DFT results

crystal	symmetry	case	method	remark	anisotropic ¹⁹³Ir hyperfine constant b (A∥ = a + 2b) [MHz]
zincblende GaAs	#216	Ir<sub>Ga</sub> center, charge 0, spin 1, about Cs symmetry, nucleus: Ir with 4 As at 2.38 to 2.41 Å, part of the defect and with the most spin	HSE06 hybrid DFT	transition-metal guests' couplings missed their lab check; the ground state is unsure; the orbital term is left out, and may be large; the isotropic part lacks core polarization; in a test radical the isotropic part was over 25% off the all-electron value	-10.9
wurtzite AlN	#186	Ir<sub>Al</sub> center, charge -1, spin 3/2, about C3v symmetry, nucleus: Ir with 4 N at 2.10 to 2.14 Å, part of the defect and with the most spin	r²SCAN on HSE06 geometries	transition-metal guests' couplings missed their lab check; the orbital term is left out, and may be large; the isotropic part lacks core polarization; in a test radical the isotropic part was over 25% off the all-electron value	1.10
rutile SnO2	P42/mnm	Ir on Sn's site, charge +2, spin 1/2, about D2h symmetry, nucleus: Ir with 6 O at 1.87 to 1.95 Å, part of the defect and with the most spin	DD-PBE0 on HSE06 geometries	transition-metal guests' couplings missed their lab check; the orbital term is left out, and may be large; the isotropic part lacks core polarization	-19.1
4H-SiC	#186	Ir<sub>Si</sub> center, 4H polytype, charge -1, spin 1, on the hexagonal site of Si, about Cs symmetry, nucleus: Ir with 4 C at 2.01 to 2.08 Å, part of the defect and with the most spin	HSE06 hybrid DFT	transition-metal guests' couplings missed their lab check; the ground state is unsure; the orbital term is left out, and may be large; the isotropic part lacks core polarization; in a test radical the isotropic part was over 25% off the all-electron value	-13.2
monoclinic ZrO<sub>2</sub>	#14	Ir<sub>Zr</sub> center, charge -2, spin 1/2, about C1 symmetry, nucleus: Ir with 4 O at 1.93 to 2.07 Å and 1 Zr at 2.83 Å, part of the defect and with the most spin	HSE06 hybrid DFT	transition-metal guests' couplings missed their lab check; this charge is never the stable one; the orbital term is left out, and may be large; the isotropic part lacks core polarization; in a test radical the isotropic part was over 25% off the all-electron value	-22.2